Calculated properties

Task: estimate the r²SCAN on r²SCAN+rVV10 geometries result for a surface Ru atom (bonded to 6 Al and 4 Ru, and to C and O of the adsorbate; 0.1 Å above the adsorbate-free surface's top heavy atom) beside intact adsorbed acetic acid on clean RuAl(110) surface (areal coverage of 1.00 per square nanometer).
Answer: Ru Bader charge (ground state) -1.19 e and Bader charge on core-ionised Ru, counting the hole's positive charge -1.17 e

Q: What does r²SCAN on r²SCAN+rVV10 geometries give for a surface Ru atom (bonded to 2 H and 9 Ru; level with the adsorbate-free surface's top heavy atom) beside intact adsorbed Hf(NMe2)4 on Ru(0001), with a full layer of H in fcc hollows (coverage 0.99 per nm²) (remark: partly dissociated, with a bond stretched by over 18%; a bond of the surface opens)?
A: The Ru Bader charge (ground state) is 0.08 e and the Bader charge on core-ionised Ru, counting the hole's positive charge is -0.22 e.

Task: estimate the DFT (r2SCAN) result for Ru migration by the interstitial mechanism in Mo2C (Pbcn) (axes a < c < b).
Answer: Bader charge on Ru at the saddle point -0.29 e, μ(Ru) at the transition state 0.0 μ_B, relaxation volume ΔV_rel at the transition state 15.6 Å^3, shortest Ru–C separation in the transition-state geometry 2.21 angstrom and shortest Ru–Mo separation in the transition-state geometry 2.27 angstrom

Q: What does DFT (r2SCAN) give for a Ru atom (bonded to 1 O at 2.17 Å, 9 Ru at 2.62 to 2.75 Å and 1 Hf at 3.57 Å; in the electrode's outer plane) in a stack of amorphous HfO2 between Ru(0001) electrodes (remark: one small model of the interface; the stack has a lower, rebuilt form)?
A: The Ru Bader charge (ground state) is 0.14 e.

Task: estimate the DFT (r2SCAN) result for ruthenium interstitial in amorphous AlN (q = +2, average of the lowest-energy sites of the cells) (remark: a learned potential made the glass).
Answer: atoms-in-molecules (AIM) charge on Ru 0.31 e and M_tot 1.3 μ_B

Task: estimate the r²SCAN+rVV10 result for Ru adatom on free-standing 1H-WS₂ monolayer with a W monovacancy (as adsorbed).
Answer: atoms-in-molecules (AIM) charge on Ru 0.56 e, Hirshfeld spin moment of Ru 0.22 μ_B, M_tot 2 μ_B and minimum Ru–S distance 2.16 angstrom

Q: What does DFT (r2SCAN) give for ruthenium interstitial in amorphous Si₂N₂O (q = -1, average of the lowest-energy sites of the cells) (remark: a learned potential made the glass; the guest binds to a flaw of the glass in some cells)?
A: The atoms-in-molecules (AIM) charge on Ru is -0.38 e and the M_tot is 1 μ_B.

Task: estimate the DFT (r2SCAN) result for ruthenium on the nitrogen site (Ru_N) in VN (P-6m2).
Answer: partial charge on ruthenium from Bader analysis -0.65 e, Ru site moment, m(Ru) 0.0 μ_B, relaxation volume 14.8 Å^3, minimum Ru-N distance 2.14 angstrom and minimum Ru-V distance 2.16 angstrom

Task: estimate the DFT (r2SCAN) result for ruthenium diffusion by exchange with a vacancy in Ti₃SiC₂ (P6₃/mmc) (substitutional on the Si site, paired with V_Si).
Answer: Bader charge on Ru at the saddle point -1.21 e, μ(Ru) at the transition state 0.0 μ_B, relaxation volume ΔV_rel at the transition state 5.9 Å^3, shortest Ru–Si separation in the transition-state geometry 2.60 angstrom and shortest Ru–Ti separation in the transition-state geometry 2.64 angstrom

Task: estimate the DFT (r2SCAN) result for interstitial Ru in Nb2N (P-31m).
Answer: partial charge on ruthenium from Bader analysis -1.12 e, Ru site moment, m(Ru) 0.0 μ_B, relaxation volume 17.7 Å^3, minimum Ru-Nb distance 2.24 angstrom and minimum Ru-N distance 2.27 angstrom

Q: What does DFT (r2SCAN) give for Ruᵢ diffusion in WN (Pm-3m)?
A: The Bader charge on Ru in the most stable configuration is 0.93 e, the magnetic moment of the ruthenium atom in the minimum-energy configuration is 0.0 μ_B, the relaxation volume in the lowest-energy state is 8.6 Å^3 and the closest Ru-N contact in the lowest-energy structure is 2.09 angstrom.

Q: What does DFT (r2SCAN) give for an extra Ru atom in H-free amorphous silicon oxycarbide with 9% C (q = +1, average of the lowest-energy sites of the cells) (remark: the glass is a bond-switching model)?
A: The atoms-in-molecules (AIM) charge on Ru is 0.31 e and the M_tot is 1.7 μ_B.

Task: estimate the r²SCAN+rVV10 result for one Ru atom on free-standing monolayer h-BN with a single B vacancy, at 6% biaxial tension (where it lands).
Answer: atoms-in-molecules (AIM) charge on Ru 1.08 e, Hirshfeld spin moment of Ru 0.89 μ_B, M_tot 1 μ_B and minimum Ru–N distance 1.93 angstrom

Q: What does r²SCAN on r²SCAN+rVV10 geometries give for a Ru atom (in C6H8Ru; bonded to 4 C, and to O and 3 Mo of the surface) of reacted (benzene)(1,3-cyclohexadiene)ruthenium (split into C6H8Ru (on Mo and O) and C6H6 (with no bond to the surface)) on O-covered Mo(110) (0.50 ML, threefold sites, 2×1) (areal coverage of 0.89 per square nanometer) (remark: other products may be lower)?
A: The Ru Bader charge (ground state) is 0.22 e, the Bader charge on core-ionised Ru, counting the hole's positive charge is -0.06 e and the adsorbate Bader electron gain in the core-hole state (overstates charge transfer) is 1.06.

Task: estimate the DFT (r2SCAN) result for interstitial Ru in α-Al2O3 (R-3c) (charge +2, atom: Ru with 6 O at 2.05 Å and 2 Al at 2.27 Å, part of the defect).
Answer: net Bader charge on Ru in the ground state 0.76 e

Q: What does DFT (r2SCAN) give for ruthenium diffusion by exchange with a vacancy in WC (P-6m2) (substitutional on the W site, paired with V_W)?
A: The Bader charge on Ru at the saddle point is 0.72 e, the μ(Ru) at the transition state is 0.0 μ_B, the relaxation volume ΔV_rel at the transition state is -0.1 Å^3 and the shortest Ru–C separation in the transition-state geometry is 1.90 angstrom.

Task: estimate the DFT (r2SCAN) result for ruthenium diffusion by exchange with a vacancy in NbC (Fm-3m) (substitutional on the C site, paired with V_C).
Answer: Bader charge on Ru in the most stable configuration -1.20 e, magnetic moment of the ruthenium atom in the minimum-energy configuration 0.0 μ_B, relaxation volume in the lowest-energy state 12.0 Å^3 and closest Ru-Nb contact in the lowest-energy structure 2.42 angstrom

Task: estimate the DFT (r2SCAN) result for Ru substituting for Cu at the (111) coherent twin boundary in Cu (Fm-3m).
Answer: Bader charge of Ru at the site nearest the fault plane -0.24 e, nearest-neighbour distance of Ru at the site closest to the fault plane 2.554 angstrom, net atomic charge of Ru from Bader analysis, far from the fault -0.24 e, d_NN(Ru) far from the fault 2.556 angstrom and ΔV_rel at a site remote from the fault plane 3.0 Å^3

Q: What does DFT (r2SCAN) give for ruthenium interstitial in amorphous Si₄O₅N₂ (q = 0, mean over supercells) (remark: a learned potential made the glass)?
A: The Ru Bader charge, transition-state configuration of migration is 0.18 e, the transition-state total magnetic moment for migration is 2 μ_B, the distance from Ru to its nearest atom at the transition state of migration is 2.29 angstrom and the deformation energy of the glass at the diffusion transition state is 0.49 eV.

Q: What does DFT (r2SCAN) give for ruthenium interstitial in amorphous Al₃O₃N (q = +3, average of the lowest-energy sites of the cells) (remark: a learned potential made the glass)?
A: The atoms-in-molecules (AIM) charge on Ru is 1.21 e and the M_tot is 3 μ_B.

Task: estimate the DFT (r2SCAN) result for Ru substituting for Mo at the (110) stacking fault in MoSi₂ (I4/mmm) (displacement vector 1/4[1-11]).
Answer: Bader charge of Ru at the site nearest the fault plane -0.72 e, nearest-neighbour distance of Ru at the site closest to the fault plane 2.585 angstrom, net atomic charge of Ru from Bader analysis, far from the fault -0.69 e, d_NN(Ru) far from the fault 2.619 angstrom and ΔV_rel at a site remote from the fault plane -2.0 Å^3

Q: What does DFT (r2SCAN) give for an extra Ru atom in amorphous sp²-bonded BN (q = +1, mean over supercells) (remark: the glass is a bond-switching model; an electronic state is unsure; a saddle is unconfirmed)?
A: The Ru Bader charge, transition-state configuration of migration is 0.63 e, the transition-state total magnetic moment for migration is 1.7 μ_B, the distance from Ru to its nearest atom at the transition state of migration is 2.08 angstrom and the deformation energy of the glass at the diffusion transition state is -3.02 eV.

Q: What does DFT (r2SCAN) give for Ruᵢ diffusion in Ti₂CN (I4₁/amd) (ordered phase of the alloy)?
A: The Bader charge on Ru at the saddle point is 0.17 e, the μ(Ru) at the transition state is 0.0 μ_B, the relaxation volume ΔV_rel at the transition state is 25.1 Å^3, the shortest Ru–N separation in the transition-state geometry is 1.86 angstrom, the shortest Ru–C separation in the transition-state geometry is 2.14 angstrom and the shortest Ru–Ti separation in the transition-state geometry is 2.20 angstrom.

Task: estimate the DFT (r2SCAN) result for a ruthenium interstitial (Ruᵢ) in TaN (P-6m2).
Answer: partial charge on ruthenium from Bader analysis -0.63 e, Ru site moment, m(Ru) 0.0 μ_B, relaxation volume 23.3 Å^3, minimum Ru-N distance 1.92 angstrom and minimum Ru-Ta distance 2.30 angstrom